[r²SCAN+DMFT at 600 K with a fixed double counting] Fe2Ni9Sb (space group P-3m1, #164), double counting: fixed, bands: r2scan, kelvin: 600: relative change in ρ at one-tenth of the assumed scattering rate = 16 %, paramagnetic DMFT electronic thermal conductivity at 600 K = 14.4 W m-1 K-1
[r²SCAN+DMFT at 600 K with a fixed double counting] LiCo6Ge6 (space group P6/mmm): relative change in ρ at one-tenth of the assumed scattering rate = 82 %
[r²SCAN+DMFT at 600 K with a fixed double counting] CoGa (space group P21, #4): relative change in ρ at one-tenth of the assumed scattering rate = 63 %
[r²SCAN+DMFT at 600 K with a fixed double counting] ScFe6Ge6 (space group P6/mmm): relative change in ρ at one-tenth of the assumed scattering rate = 18 %, paramagnetic DMFT electronic thermal conductivity at 600 K = 11.9 W m-1 K-1
[PBEsol+DMFT at 600 K with a fixed double counting] CoRu (space group Pmma), double counting: fixed, bands: pbesol, kelvin: 600: relative change in ρ at one-tenth of the assumed scattering rate = 69 %
[r²SCAN+DMFT at 600 K with a fixed double counting] Fe5Co (space group P4/mmm, #123): relative change in ρ at one-tenth of the assumed scattering rate = 11 %, DMFT-calculated S²/ρ in the PM phase at 600 K = 0.0 μW/(cm K²), paramagnetic DMFT electronic thermal conductivity at 600 K = 20.4 W m-1 K-1
[r²SCAN+DMFT at 600 K with a fixed double counting] SmMn2 (space group Cmcm): relative change in ρ at one-tenth of the assumed scattering rate = 3 %, DMFT-calculated S²/ρ in the PM phase at 600 K = 0.2 μW/(cm K²), paramagnetic DMFT electronic thermal conductivity at 600 K = 10.2 W m-1 K-1
[r²SCAN+DMFT at 600 K with a fixed double counting] Ti2MnFe3 (space group P63/mmc, #194): relative change in ρ at one-tenth of the assumed scattering rate = 31 %, paramagnetic DMFT electronic thermal conductivity at 600 K = 13.9 W m-1 K-1
[r²SCAN+DMFT at 600 K with a fixed double counting] MnFeGa (space group Pnma, #62): relative change in ρ at one-tenth of the assumed scattering rate = 1 %, DMFT-calculated S²/ρ in the PM phase at 600 K = 0.0 μW/(cm K²), paramagnetic DMFT electronic thermal conductivity at 600 K = 8.2 W m-1 K-1
[r²SCAN+DMFT at 600 K with a fixed double counting] Sc6Pd5 (space group Immm): relative change in ρ at one-tenth of the assumed scattering rate = 88 %
[r²SCAN+DMFT at 600 K with a fixed double counting] TmMn6Si6 (space group P6/mmm, #191): relative change in ρ at one-tenth of the assumed scattering rate = 16 %, paramagnetic DMFT electronic thermal conductivity at 600 K = 12.8 W m-1 K-1
[r²SCAN+DMFT at 600 K with a fixed double counting] Fe8Ir (space group I4/mmm, #139): relative change in ρ at one-tenth of the assumed scattering rate = 11 %, DMFT-calculated S²/ρ in the PM phase at 600 K = 0.0 μW/(cm K²), paramagnetic DMFT electronic thermal conductivity at 600 K = 20.3 W m-1 K-1